DFT results

tetragonal ordered PbZr<sub>0.5</sub>Ti<sub>0.5</sub>O<sub>3</sub> in P4/mmm, no. 123 by r2SCAN meta-GGA → calculated minimum direct band gap 2.032 eV
trigonal Co<sub>2</sub>Pt<sub>7</sub> in P-31m, no. 162, at the lattice parameters of Rh<sub>2</sub>Pt<sub>7</sub> by HISS → calculated E<sub>gap</sub> 0.00 eV
triclinic Hf<sub>2</sub>N<sub>4</sub>NbV in P-1, no. 2, P-1 ordering, 80% unlike pairs by PET-MAD-S 1.6 (machine-learned potential) → v<sub>t</sub> (polycrystal) 3.541 km/s, θ<sub>D</sub> from elastic constants 530.0 K
rhombohedral Cu<sub>6</sub>Sn in R-3m, no. 166 by HSE06 hybrid DFT → bulk modulus 115 GPa
monoclinic dibarium silicate in P2<sub>1</sub>/m, no. 11, under biaxial strain of -3.6% in the (100) plane by LAK → conduction-band effective mass 0.47 m_0
cubic Br<sub>6</sub>Cs<sub>2</sub>Ta in Fm-3m, no. 225 by BEEF-vdW → enthalpy of formation -1.54 eV per atom
tetragonal Co<sub>6</sub>MoTa in I4mm, no. 107 by GAM → average volume per atom 11.7 Å³ per atom
BeCd3TeS3 in Amm2 by r2SCAN meta-GGA → enthalpy of formation -0.75 eV per atom
Sc3CoIn in P63/mmc, -1.6% uniaxial strain along [1-100] by r2SCAN meta-GGA → N(E) within ~0.2 eV of E<sub>F</sub> 0.867 states/eV per atom, strain energy 1.407 meV/atom, uniaxial stress (tension positive) -1.323 GPa
tetragonal antimonyl bromide in P4/nmm, no. 129, under biaxial strain of +4.5% in the (001) plane by HSE06+D3 → conduction-band effective mass 0.34 m_0
orthorhombic AgAu<sub>3</sub>Pd<sub>4</sub>Ti<sub>4</sub> in Imm2, no. 44 by PET-OMat-S (machine-learned potential) → shear modulus (VRH average) 46.43 GPa, VRH-averaged elastic modulus E 126.3 GPa, Poisson's ratio (Voigt–Reuss–Hill average) 0.360, longitudinal sound velocity v<sub>l</sub> (polycrystalline) 4.360 km/s, v<sub>t</sub> (polycrystal) 2.040 km/s, θ<sub>D</sub> from elastic constants 269.6 K
FePdAl2 in P4/mmm by r2SCAN-L → average volume per atom 12.8 Å³ per atom
rhombohedral Hf<sub>2</sub>MnRu<sub>3</sub> in R-3m, no. 166 by PET-OMat-S (machine-learned potential) (remark: without LO-TO splitting) → highest-frequency Γ mode without LO–TO splitting 307 cm⁻¹
orthorhombic C<sub>3</sub>H<sub>5</sub>Sb<sub>3</sub>O<sub>8</sub> in Cmc2<sub>1</sub>, no. 36 by rVV10 → enthalpy of formation -0.71 eV per atom
tetragonal Al<sub>8</sub>Cu in I4/mmm, no. 139, under biaxial strain of +1% in the (001) plane by EAM (force field) → average volume per atom 15.0 Å³ per atom
In2Al3AsSb4 in R3m by optB88-vdW → average volume per atom 31.5 Å³ per atom